{"compound": "pristine TiN(100)", "system": "bis(ethylcyclopentadienyl)ruthenium adsorbed on a full inhibitor layer of ethanol (bound by EtOH → C2H5O* + ½ H2; 6.7 per nm²), 1.78 nm² cell", "method": "optB88-vdW//r2SCAN+rVV10", "remark": "not checked against measurements", "molecular adsorption energy (negative if bound) [eV]": -0.82}
{"compound": "aqueous cleavage of the Si-O bond of Si(OH)2-O in the ring Si(OH)2O(SiH2O)3 (a cluster model of SiO2) by F⁻", "system": "3 further explicit waters, etchant at 1 mol/L, associative path", "method": "ωB97M-V/C-PCM//B3LYP-D4", "remark": "this method missed its lab check", "Gibbs energy of the reactant complex relative to the separated reactants (25 °C) [kJ/mol]": 9.0, "Gibbs energy of the first transition state relative to the separated reactants (Si-F forms, 25 °C) [kJ/mol]": 27.4, "Gibbs energy of the intermediate relative to the separated reactants (adduct, 25 °C) [kJ/mol]": 23.4, "Gibbs energy of the second transition state relative to the separated reactants (Si-O breaks, 25 °C) [kJ/mol]": 52.7, "Gibbs energy of the product complex relative to the separated reactants (25 °C) [kJ/mol]": 25.6}
{"compound": "surface-fluorinated bixbyite Y2O3(111) (F coverage: 3.1 atoms/nm²)", "system": "reaction Y(CH3)2* + F* + CH4(g) → Y(CH3)3* + HF(g) at a top Y atom (originally bonded to 3 O and 3 F), 1.94 nm² cell", "method": "rev-vdW-DF2//r2SCAN+rVV10", "remark": "not checked against measurements; a state may be metastable", "reaction energy of the ligand's uptake [eV]": 3.05}
{"compound": "amorphous In-Ga mixed oxide with a molar In-to-Ga ratio of 1:2", "system": "Ga atom (bonded to 4 O and 1 H; to 5 O without the defect; 2.08 Å from the defect) at an O vacancy holding one H (charge +1; as H on metal; the missing O was bonded to 1 In and 3 Ga; nearest metals Ga at 2.1 Å, Ga at 2.1 Å, In at 2.2 Å, Ga at 2.4 Å and Ga at 3.2 Å)", "method": "r²SCAN", "remark": "not checked against measurements; a learned potential made the glass; without the cell's charged background, about 0.2 eV higher per unit of positive charge; with the core hole its sign may differ", "initial-state Ga 1s binding-energy shift (relative to its element's mean in the defect-free film) [eV]": 0.64, "initial-state Ga 1s binding-energy shift (relative to the same atom without the defect) [eV]": 0.27}
{"compound": "dehydrated amorphous SiO2 surface exposing strained silicon atoms and bearing 1.4 free OH groups per square nanometer", "system": "surface Si atom (bonded to 4 O, and to N of the adsorbate; 1.5 Å below the adsorbate-free surface's top heavy atom) beside intact adsorbed 1,2,4-triazole, coverage 0.69 per nm²", "method": "PBEsol ΔSCF on r2SCAN+rVV10 geometries", "remark": "its lab check passed, but had no case like this; one small patch, and a learned potential made the glass; the surface is metastable, as it has a lower form", "core-level Si 2p3/2 binding energy (from the vacuum level of the adsorbate-free surface, calibrated to one measured line) [eV]": 109.02, "core-level Si 2p3/2 binding-energy shift (relative to the substrate's own line) [eV]": 0.45}
{"compound": "GaN(10-10) passivated with a single OH on every outermost Ga and a single H on every outermost N", "system": "etch step *Ga + *OH + HF(g) + HF(g) → *Ga-F + HF(g) + H2O(g) (HF turning OH into H2O, with a second HF as the proton's relay), 0.99 nm² cell", "method": "HSE06-D3(BJ)//r2SCAN+rVV10", "calculated gap of the thin slab with its surface states (before the step) [eV]": 3.84, "highest occupied level of the slab (before the step, relative to vacuum) [eV]": -7.14, "lowest unoccupied level of the slab (before the step, relative to vacuum) [eV]": -3.30, "calculated gap of the thin slab with its surface states (after the step, with any gaseous product gone) [eV]": 3.84, "highest occupied level of the slab (after the step, with any gaseous product gone, relative to vacuum) [eV]": -7.41, "lowest unoccupied level of the slab (after the step, with any gaseous product gone, relative to vacuum) [eV]": -3.57}
{"compound": "heavily silicon-doped InAs (F-43m, 1.1×10²¹ dopant atoms/cm³ on 6.25% of the indium sites)", "system": "periodic array of neutral dopants, at the undoped r2SCAN+rVV10 lattice, no spin-orbit coupling", "method": "r²SCAN", "remark": "not checked against measurements; the sampled k-points may miss some valleys", "Fermi level above the conduction band edge (undoped host with as many electrons in jellium) [eV]": 1.451}
{"compound": "(111)-oriented CoSi2 with a bare surface ending in the atomic planes Si, Co, Si", "system": "C atom (bonded to H and 2 C, and to Si and Co of the surface; one of 6 alike) of intact adsorbed benzene, coverage 0.91 per nm²", "method": "PBEsol ΔSCF on r2SCAN+rVV10 geometries", "remark": "not checked against measurements", "core-level C 1s binding-energy shift (relative to C bonded to H and 2 C in gaseous C6H6, after adding the adsorbate-free surface's work function) [eV]": -0.26}
{"compound": "the reaction Mo((CH3)3CN)2(N(CH3)2)2* → Mo(CH3C(CH2)(CH3)N)((CH3)3CN)(N(CH3)2)2* + H* on Mo(111)", "method": "rev-vdW-DF2", "C-H distance in the transition state (breaking bond) [Å]": 1.54, "magnitude of the transition state's imaginary frequency (rigid slab) [cm-1]": 943, "net Bader charge on the adsorbate in the transition state [e]": -2.32, "zero-point correction to the forward barrier [eV]": -0.17}
{"compound": "silicon (100) surface, 2×1 dimer reconstruction, with one hydrogen atom on each dimer atom", "system": "reaction SiMe3(NMe2) → SiMe3* + NMe2* (opening one of the surface's Si-Si bonds; SiMe3(NMe2) = (dimethylamino)trimethylsilane), 1.18 nm² cell", "method": "HSE06-D3(BJ)//r2SCAN+rVV10", "remark": "not checked against measurements", "reaction energy (from the separated reactants to the adsorbed products) [eV]": -0.19}
{"compound": "F_O in amorphous In-Ga-Zn-O (In:Ga:Zn = 1:1:4)", "system": "at an O site originally bonded to Ga at 1.85 Å, Ga at 1.85 Å, Zn at 1.92 Å", "method": "HSE06", "remark": "a learned potential made the glass; not checked against measurements; one site in one model; the ion has left its site, so it's more like an interstitial near a neutral vacancy; includes a lasting rearrangement of the glass", "transition level below conduction band (+1/-1) [eV]": -0.52}
{"compound": "NiHf5Sb3", "space_group": "P63/mcm, #193", "method": "r²SCAN", "lattice constant a [Å]": 8.531, "lattice constant c [Å]": 5.702, "experiment": "a = 8.469, c = 5.715 Å (Hf5Sn3Cu type)"}
{"compound": "magnesium oxide", "system": "defect pair of fluorine on the oxygen site and nitrogen on the oxygen site, in its lowest form at each charge", "method": "HSE06", "remark": "not checked against measurements", "transition level above valence band (+1/0) [eV]": 1.99, "pressure coefficient of the transition level's height above the valence band (+1/0) [meV/GPa]": 2, "pressure coefficient of the transition level's depth below the conduction band (+1/0) [meV/GPa]": 63}
{"compound": "wurtzite ZnO", "space_group": "P63mc", "system": "Sn on Zn's site next to Sn on Zn's site, charge +2, atom: Sn with 4 O at 2.02 to 2.15 Å, part of the defect", "method": "HSE06 ΔSCF on r2SCAN geometries", "remark": "such values missed their lab check, which had only other elements", "core-level Sn 3d binding-energy shift (relative to Sn on Zn's site at charge +2) [eV]": -1.13}
{"compound": "gas-phase dissociative electron attachment e⁻ + Pd(allyl)(NH2) → Pd(allyl)⁻ (rearranged) + NH2", "method": "CCSD(T)//ωB97X-D3(BJ)", "remark": "not checked against measurements", "thermochemical threshold energy at 0 K [eV]": 2.04}
{"compound": "rutile TiO2", "space_group": "P42/mnm", "system": "vacancy of Ti, charge -3, spin 1/2, about C1 symmetry, nucleus: O with 3 Ti at 1.93 to 2.01 Å, 2.66 Å from the atom with the most spin", "method": "r2SCAN on HSE06 geometries", "remark": "this charge is never the stable one", "net spin on the atom (in its Voronoi cell) [electrons]": 0.026}
{"compound": "perovskite CaTiO3 containing 1 Ca vacancy and 2 interstitial H per 8 formula units", "system": "lowest arrangement found, stress-free, space group P1, pseudocubic axes a ≤ b ≤ c", "method": "LDA", "remark": "not checked against measurements", "lattice constant a [Å]": 3.754, "lattice constant b [Å]": 3.771, "lattice constant c [Å]": 3.773, "volume per formula unit [Å³]": 53.42, "mean bond angle at the anions that join octahedra [degrees]": 151.6, "largest deviation of a cell angle from 90° [degrees]": 1.0}
{"compound": "wurtzite GaN doped with 50% Gd on the cation sites", "system": "stress-free, one quasi-random Ga24Gd24N48 cell", "method": "r²SCAN", "remark": "not checked against measurements", "electromechanical coupling kt² [%]": 14.8}
{"compound": "amorphous HfO2 with 6.7 OH per nm²", "system": "MoO2Cl2 adsorbed on a full inhibitor layer of butylphosphonic acid (bound by BuPO3H2 + OH* → PC4H10O3* + H2O; 3.3 per nm²), 1.19 nm² cell", "method": "rev-vdW-DF2//r2SCAN+rVV10", "remark": "not checked against measurements; includes a rearrangement of the surface; one patch of a glass that a learned potential made; the reference layer relaxed to a lower form", "molecular adsorption energy (negative if bound) [eV]": -0.51}
{"compound": "antiparallel bilayer of H-WTe2 on H-MoTe2 sliding from AbA BaB to AbA CbC stacking", "system": "sites lettered from the bottom, anions in capitals, strained to a common lattice", "method": "rev-vdW-DF2", "remark": "not checked against measurements", "lattice constant [Å]": 3.527, "change in the electrostatic potential step (vacuum above minus below) [mV]": -2.4, "switchable 2D polarization (half the magnitude of the change in the vertical dipole per area) [pC/m]": 0.011}
{"compound": "melt-quenched amorphous InGaZnO4 (quench rate 3 K/ps)", "system": "Ga atom (bonded to 4 O; 3.53 Å from the defect) at interstitial H (charge -1; as H on metal; nearest metals Zn at 1.6 Å, Zn at 1.9 Å, In at 2.5 Å, Zn at 2.7 Å and In at 2.8 Å)", "method": "r²SCAN", "remark": "such values missed their lab check; a learned potential made the glass; usually not the lowest form at this charge; includes a lasting rearrangement of the glass", "quadrupole coupling C_Q of ⁷¹Ga [MHz]": 13.8, "field-gradient asymmetry η": 0.73}
{"compound": "Al3Pd2", "space_group": "P-3m1, #164", "system": "off-center N on Pd's site", "method": "r2SCAN + defect scattering theory", "remark": "not checked against measurements", "residual resistivity in the dilute limit (averaged over directions) [μΩ cm per at.%]": 26.8, "residual resistivity in the dilute limit (along a) [μΩ cm per at.%]": 22.2, "residual resistivity in the dilute limit (along c) [μΩ cm per at.%]": 36.1}
{"compound": "clean Ru(0001) surface", "system": "inhibitor layer of thiophene (bound by thiophene → C4H4S*), 1.57 nm² cell", "method": "r2SCAN+rVV10", "remark": "this method missed its lab check on layers' densities and losses; a denser layer of further products may form", "saturation coverage (until sites run out or further molecules gain over 2.2 eV less than the first) [molecules per nm²]": 2.5}
{"compound": "gas-phase reaction AlCpI2 → AlCp + I2", "method": "PBE0-D3(BJ)", "remark": "the same calculation in ωB97M-V missed its lab check on main-group barriers; the saddle lies below the separated products; a bond opens before this saddle, over an unknown barrier", "activation enthalpy at 298 K (one step) [kJ/mol]": 266.2, "activation entropy at 298 K and 1 bar (one step) [J/(mol K)]": -6}
{"compound": "H-covered Ge(001)-2×1 with one Ga atom in place of the first atom's dimer partner", "system": "reaction H* + H* → H2(g) (recombinative desorption) at neighbouring atoms of two dimers in one row (Ge-H and Ge-H), no H on Ga, 2.56 nm² cell", "method": "HSE06-D3(BJ)//r2SCAN+rVV10", "remark": "not checked against measurements", "reaction energy (to the separated products) [eV]": 1.53, "reaction energy (to the adsorbed products, before desorption) [eV]": 1.43, "desorption energy of the gaseous product [eV]": 0.10}
{"compound": "wurtzite AlN doped with 16.7% Lu on the cation sites", "system": "(0001) film at 0% biaxial strain, one quasi-random Al40Lu8N48 cell", "method": "r2SCAN+rVV10", "effective coordination number of Al": 4.0, "mean bond length of Al [Å]": 1.904, "effective coordination number of Lu": 4.0, "mean bond length of Lu [Å]": 2.150, "effective coordination number of N": 3.8, "mean bond length of N [Å]": 1.922}
{"compound": "gas-phase reaction TeH(NHtBu) → TeH + NHtBu", "method": "PBE0-D3(BJ)", "remark": "not checked against measurements; spin-orbit coupling is treated only roughly", "bond dissociation enthalpy at 298 K [kJ/mol]": 188.7, "reaction entropy at 298 K and 1 bar [J/(mol K)]": 159}
{"compound": "CaGe", "space_group": "Cmcm, #63", "system": "r2SCAN structure, axes c < a < b", "method": "r²SCAN", "product ρλ of resistivity and mean free path (constant mean free path, along a) [×10⁻¹⁶ Ω m²]": 31.9, "product ρλ of resistivity and mean free path (constant mean free path, along b) [×10⁻¹⁶ Ω m²]": 54.4, "product ρλ of resistivity and mean free path (constant mean free path, along c) [×10⁻¹⁶ Ω m²]": 20.0, "product ρλ of resistivity and mean free path (constant mean free path, from the conductivity's mean over directions) [×10⁻¹⁶ Ω m²]": 30.1}
{"compound": "an O vacancy holding two H in amorphous In-Zn oxide (In:Zn = 1:3)", "system": "mean over sites", "method": "DD-PBE0", "remark": "a learned potential made the glass; not checked against measurements; in r2SCAN it would probably ionise first at some sites; a larger cell would probably lower r2SCAN's barrier at some sites", "lowest single-hop barrier (charge 0, from two H on metals to one H on metal and a hydroxyl) [eV]": 1.30}
{"compound": "reaction Cu(CH3C(O)CHC(CH2)O)(acac)* → Cu(acac)* + CH3C(O)CHC(CH2)O* on Al-terminated θ-CuAl2(001)", "system": "acac: acetylacetonate", "method": "harmonic transition-state theory on rev-vdW-DF2", "remark": "this method missed its lab check on barriers; the surface itself rearranges", "log10 of the backward rate constant in s⁻¹ (300 °C, per site at unit coverages)": 1.1}
{"compound": "F at the Σ11 (113)[1-10] STGB of Ir (fcc)", "system": "1.17 solute atoms per nm²", "method": "r²SCAN", "remark": "this method missed its lab check", "segregation energy from its most stable site in bulk Ir (negative if bound) (most stable site) [eV]": -1.23}
{"compound": "4H-silicon carbide", "system": "defect pair of boron on the carbon site and a hydrogen interstitial defect, in its lowest form at each charge", "method": "HSE06", "remark": "the pair may not be bound; its two charges lie on unlike sites or axes; not checked against measurements", "transition level above the valence band top at a hydrostatic volume change of -1.5% (0/-2) [eV]": 2.887, "transition level above the valence band top at a hydrostatic volume change of +1.5% (0/-2) [eV]": 2.841, "transition level above the valence band top at -2% biaxial strain in the (001) plane (0/-2) [eV]": 2.807, "transition level above the valence band top at +2% biaxial strain in the (001) plane (0/-2) [eV]": 2.731, "transition level above the valence band top at -1% strain under uniaxial stress along [100] in the most favourable orientation (0/-2) [eV]": 2.800, "transition level above the valence band top at +1% strain under uniaxial stress along [100] in the most favourable orientation (0/-2) [eV]": 2.828}